First-principles data

formula  system  functional  angle subtended at C by two Cl atoms [°]
gaseous CCl2Br2⁻  doublet, anion of: dibromodichloromethane  ωB97X-D3(BJ)  112